Simulation summary

We ran r²SCAN+D3(BJ) on TiSn3S6Se2 [P3m1] and found that its calculated widest gap near the Fermi level is 0.509 eV and its calculated gap between filled and empty levels is 0.509 eV.
When a Mn-on-Si substitution (next to 6 Co and 3 Ti) in TiCoSi [P6̄2m] (substitution level 1/9) is calculated with PBEsol, the density of states within about 0.4 eV of the Fermi level is 0.773 states/eV per atom, the spin polarisation near the Fermi level is -1.04 %, the net spin moment of the cell is 2.254 μB and the largest spin moment on one atom is 1.612 μB.
When a Se-on-In substitution in CdIn₂O₄ [I4₁/amd] (substitution level 1/8) is calculated with HSE06, the calculated widest gap near the Fermi level is 1.778 eV and the calculated gap between filled and empty levels is 0.000 eV.
When a neutral O vacancy (next to 1 Ni and 2 Pt) in CaNiPt₃O₈ [R3̄m] (supercell of 26 atoms) is calculated with HSE06, the mean outward shift of the defect site's first shell of neighbours is -0.030 Å and the largest shift of a host atom is 0.187 Å.
When InGaNb₂O₈ [P2] is calculated with LDA (remark: doubtful: it includes the strain energy of another functional's geometry), the formation energy is -2.62 eV/atom.
We ran HSE06 on a Zn-on-Ga substitution in GaSiTe₄ [I4̄] (substitution level 1/8) (remark: doubtful: the cells may differ in a second way, such as a distortion that only some of them made, so their differences needn't come from the stated change) and found that its substitution energy is 0.47 eV.
We ran r²SCAN+D3(BJ)-ATM on Ag₉Cu (110) [Pmmm] (9.3 Å thick) and found that its work function is 4.38 eV.
We ran rev-vdW-DF2 on HfZr5GaBi2 [Amm2] and found that its density of states within about 0.4 eV of the Fermi level is 0.472 states/eV per atom.
We ran PBEsol on a (110) surface slab of ZrTiO₄ (~7 Å thick ({100} of the parent tetragonal lattice), outermost O replaced by Se) and found that its work function is 5.32 eV.
When a freestanding sheet of HfSn₂Se₆ [P3̄1m] (1 layer thick) is calculated with HSE12s, the electron affinity is 5.63 eV.
When a neutral In antisite on the Sr site (18-fold site) in Sr₅InAl₈ [R3̄m] (28-atom supercell, elemental reference states) is calculated with PBEsol, the formation energy is 1.23 eV.
When a neutral Sr-on-La antisite in SrLaTi2O6 [Pmn21] (40-atom cell) is calculated with PBEsol+DMFT, the largest lasting moment of a d shell in the paramagnet is 0.200 μB and the largest instantaneous moment of a d shell is 1.260 μB.
When Sr₄Rh₂Au₂CN [I4/mmm] is calculated with HSE06, the calculated band gap is 0.00 eV.
We ran HSE06 on CsRbH₂BrCl₃ [C2] and found that its calculated band gap is 5.90 eV.
We ran PBEsol on MnAu₅Al [P4/mmm] and found that its density of states within about 0.4 eV of the Fermi level is 0.416 states/eV per atom, its spin polarisation near the Fermi level is -22.27 %, its largest spin moment on one atom is 4.102 μB and its orbital moment of the most magnetic element is -0.019 μB.
We ran LDA on CsKOs₂F₁₂ [R3̄m] and found that its net magnetic moment is 0.38 μB/atom.
We ran HSE06 on MgTi₅ (112̄0) [P6̄m2] (8.8 Å thick) and found that its work function is 3.40 eV.
When the (100) surface of WPd3 [I4/mmm] (3.8 Å film) is calculated with PBEsol, the surface energy is 2.25 J/m2.
We ran mTASK on GaAl₄N₅ [Cm] and found that its calculated widest gap near the Fermi level is 4.720 eV and its calculated gap between filled and empty levels is 4.720 eV.
We ran PET-MAD-S 1.6 (machine-learned potential) on Pd₆Sb₂P [P6̄2m] (remark: without LO-TO splitting) and found that its highest zone-center phonon frequency is 272 cm-1.
We ran r2SCAN on CrCoB (110) [Fmmm] (5.3 Å thick) (remark: doubtful) and found that its density of states within about 0.2 eV of the Fermi level is 0.642 states/eV per atom and its spin polarisation near the Fermi level is -0.21 %.
When VPd2 [C2/m] is calculated with r2SCAN, the lattice constant a is 4.651 Å, the lattice constant b is 8.253 Å, the lattice constant c is 2.719 Å, the density is 10.35 g/cm³, the mean distance to the nearest neighbour is 2.680 Å and the mean distance from V to its 12 nearest neighbours is 2.707 Å.
When Sc2Zr3Ti3P4 [Pmm2] is calculated with r2SCAN, the volume is 17.1 Å³/atom.
When VWGeSi₃ (110) [P4mm] (11.3 Å thick) is calculated with HSE06, the calculated band gap is 0.00 eV.